Calculated properties

PBE predicts that MgSc2Si2 (space group P4mm, No. 99) has a formation energy of 0.0 eV/atom.
HSE06@PBE gives InAlPAs (space group Pmm2) a theoretical smallest direct gap of 1.812 eV.
PBE+D3(BJ) gives Zr2SSe3 (space group P3m1, No. 156) (with the lattice vectors of Sn2SSe3) a theoretical smallest direct gap of 0.842 eV.
PBEsol gives Cs3NbAl2Si3 (space group P-62m, No. 189) a density of states within about 0.2 eV of the Fermi level of 0.922 states/eV per atom.
PBE gives Fe5Ni (space group Cmmm, No. 65) (biaxially strained by -1.5% in the (001) plane) a volume of 12 Å³/atom.
GFN1-xTB (tight binding) predicts that NbMo3S8 (space group P-6m2, No. 187) (uniaxial [0001] strain of +0.75%) (remark: doubtful: it relaxed to a cell whose proportions differ from the given one's by over 8%) has a density of states within about 0.4 eV of the Fermi level of 0.227 states/eV per atom, an energy relative to the unstrained cell of 0.258 meV/atom and a uniaxial stress, positive in tension of 0.627 GPa.
r2SCANh gives Hf2ZrTiO8 (space group Pmm2, No. 25) (biaxially strained by +2% in the (001) plane) a theoretical band gap of 4.6 eV.
r2SCAN gives a two-dimensional (2D) nanosheet of MoSeTe (remark: doubtful) an electron affinity of 4.4 eV.